Simulation summary

* a parallel bilayer of GaSe sliding from AbbA BccB to AbbA CaaC stacking, under a vertical pressure of 8 GPa, sites lettered from the bottom, anions in capitals: optB86b-vdW (remark: the same calculation in r2SCAN+rVV10 missed its lab check; sensitive to the choice of valence shells) width of a shear domain wall (Frenkel-Kontorova model) 1.75 nm
* Sn-O bond breaking by HF(aq) in SnO₂ modeled as a Sn(OH)₂F-OSn(OH)₃ cluster, 3 further explicit waters, etchant at 1 mol/L, an alternative to the lowest path found, a path on which the metal first binds the new group: r2SCAN-D4/SMD//B3LYP-D4 (remark: this method missed its lab check; the metal has fewer neighbors than in many solids, so may react far more easily than its film; the metal may hold too few waters; ωB97M-V's barriers on metals are below measured ones; forms with a further bridge, which can be much lower, were left out) Gibbs energy barrier at 25 °C (largest rise from the reactants or any minimum reached first) 60.8 kJ/mol
* Li_W substitutional defect in amorphous W₄N, mean over sites: RPBE on r2SCAN geometries (remark: not checked against measurements; a learned potential made the glass) substitution energy (against bulk Li and bulk W) 0.67 eV
* reaction AlCl3* → AlCl2* + Cl* on Al/Sc-terminated Al3Sc(111) precovered with 2.5 (MeCp) per nm², 2.03 nm² cell: harmonic transition-state theory on optB88-vdW//rev-vdW-DF2 (remark: the same calculation in rev-vdW-DF2 missed its lab check on clean surfaces' barriers; the surface itself rearranges; the layer rearranges into a higher form than its reference, and a lower one may exist; an adsorbed state may be short-lived; it may split as it lands; the saddle has no imaginary mode on a rigid slab; may include a further rebuilding of the surface; may be too fast, as any rise to the separated fragments isn't counted) log10 of the forward rate constant in s⁻¹ (200 °C) 12.1, log10 of the forward rate constant in s⁻¹ (300 °C) 12.1, log10 of the forward rate constant in s⁻¹ (400 °C) 12.1
* amorphous In-Zn-O with In:Zn = 5:1, In atom (bonded to 5 O; to 4 O without the defect; 3.18 Å from the defect) at an O vacancy (charge +2; the missing O was bonded to 3 In; nearest metals In at 2.3 Å, In at 2.5 Å, In at 3.2 Å, In at 3.6 Å and In at 3.7 Å): HSE06 on r2SCAN geometries (remark: such values missed their lab check, which had only other elements; a learned potential made the glass; includes a lasting rearrangement of the glass) quadrupole coupling C_Q of ¹¹⁵In -269 MHz
* formation of IrF₅* and F* from IrF₆* on the Al/Ir-terminated IrAl(110) slab with H preadsorbed at an areal density of 7.8 nm⁻², 1.02 nm² cell: harmonic transition-state theory on RPBE//rev-vdW-DF2 (remark: the layer rearranges into a higher form than its reference, and a lower one may exist; may be too fast, as any rise to the separated fragments isn't counted) log10 of the reaction probability per collision from the gas (300 °C, if the layer doesn't block it) 0.0
* HCOOH* → CHOH* + O* on Mo(110) precovered with 1.7 C₆H₆/nm², 1.75 nm² cell: harmonic transition-state theory on r2SCAN+rVV10//rev-vdW-DF2 (remark: the same calculation in rev-vdW-DF2 missed its lab check on clean surfaces' barriers; the barrier may be too high, as the path starts above the reactants' lowest state; any barrier to entering the layer is left out) log10 of the reaction probability per collision from the gas (300 °C, if the layer doesn't block it) 0.0
* (0001) face of β-Si₃N₄ bearing 6.0 NH₂ and 6.0 NH per 100 Å², reaction NH2* + H2O2 → OOH* + NH3 (surface group's replacement), 1.50 nm² cell: r2SCAN+rVV10 (remark: not checked against measurements; a higher saddle may lie on the way; the saddle covers only part of the step) activation barrier (from the adsorbed state) 1.49 eV, transition-state energy (relative to the separated reactants) 0.77 eV, reverse barrier (from the adsorbed products) 1.53 eV
* GaSb, gallium–antimony divacancy (V_Ga–V_Sb), charge 0, atom: Sb with 4 Ga at 2.62 to 2.69 Å, 4.4 Å from the defect: HSE06 ΔSCF on r2SCAN geometries (remark: such values missed their lab check, which had only other elements; one k-point can split like atoms by about 0.3 eV) core-level Sb 3d binding-energy shift (relative to the perfect crystal) 0.25 eV
* Si2N2O in Cmc21, Co on Si's site, charge +1, spin 3, about C1 symmetry, nucleus: Co with 1 O at 1.74 Å and 3 N at 1.80 to 1.91 Å, part of the defect and with the most spin: PBEsol on HSE06 geometries (remark: transition-metal guests' couplings missed their lab check; not a gapped ground state in this method; the orbital term is left out, and may be large) isotropic ⁵⁹Co hyperfine coupling a -72.0 MHz, axial ⁵⁹Co hyperfine coupling b (A∥ = a + 2b) 5.25 MHz
* Ti diffusion along the Σ7 (21-30)[0001] symmetric tilt grain boundary in hcp Ru: RPBE (remark: the same calculation in r2SCAN missed its lab check; may depend on the cell's width) migration barrier of the Ti interstitial or interstitialcy (along [0001]) 1.61 eV, migration barrier of the Ti interstitial or interstitialcy (along [4-510]) 3.72 eV
* Ge(100)-(2×1), with one H on each dimer atom, etch step (*Ge)GeI3 → *GeI + GeI2(g) (GeI2 leaving; once the site has reacted with 2 HI), 1.28 nm² cell: transition-state theory on RPBE//r2SCAN+rVV10 (remark: r2SCAN+rVV10 missed its lab check on barriers) log10 of the rate constant of crossing the barrier in s⁻¹ (25 °C) 4.8, log10 of the rate constant of crossing the barrier in s⁻¹ (250 °C) 8.3, log10 of the rate constant of crossing the barrier in s⁻¹ (600 °C) 10.2
* amorphous indium gallium zinc oxide with an atomic ratio of In:Ga:Zn = 1:4:1, Zn atom (bonded to 5 O; 2.64 Å from the defect) at interstitial H (charge +1; as a hydroxyl; nearest metals Ga at 2.3 Å, Ga at 2.4 Å, Zn at 2.5 Å, Zn at 2.6 Å and Ga at 3.1 Å): HSE06 on r2SCAN geometries (remark: such values missed their lab check; a learned potential made the glass) quadrupole coupling C_Q of ⁶⁷Zn 10.2 MHz
* the gas-phase oxidative addition RhCl(PF3) + H2S → RhH(SH)Cl(PF3): PBE0-D3(BJ)//ωB97X-D3(BJ) (remark: the same calculation in ωB97M-V missed its lab check on transition metals' reaction enthalpies) reaction enthalpy at 298 K -115.1 kJ/mol
* amorphous indium gallium zinc oxide with an atomic ratio of In:Ga:Zn = 1:3:6, Zn atom (bonded to 4 O; 2.95 Å from the defect) at an O vacancy holding two H (charge 0; as two H on metals; the missing O was bonded to 3 In and 1 Zn; nearest metals Zn at 2.3 Å, In at 2.3 Å, In at 2.4 Å, In at 2.5 Å and In at 3.0 Å): LAK on r2SCAN geometries (remark: such values missed their lab check; a learned potential made the glass) quadrupole coupling C_Q of ⁶⁷Zn 23.7 MHz
* (110) facet of MgF₂, ligand transfer F* + Sn(acac)2 → acac* + SnF(acac), which hands acac to a top Mg atom (originally bonded to 5 F), 1.58 nm² cell: rev-vdW-DF2//r2SCAN+rVV10 (remark: r2SCAN+rVV10 missed its lab check on barriers; a lower path may exist; crowded by its periodic images; the saddle may be that of another motion) activation barrier (from an intermediate) 0.84 eV, transition-state energy (relative to the separated reactants) -0.57 eV, reverse barrier (from an intermediate) 0.37 eV